Calculated properties

With PET-OMAD-S (machine-learned potential), we obtain for BiTeS in C2/m, No. 12 (+3.6% [010] uniaxial strain, lateral dimensions fixed) (remark: without LO-TO splitting) a top zone-centre optical mode of 197 cm-1.